With GGA-PBEsol, we obtain for tetragonal CoMnNi6 (space group P4/mmm, #123) (uniaxial strain ε = -1% along [001]) a cell volume per atom of 10.6 Å^3/atom.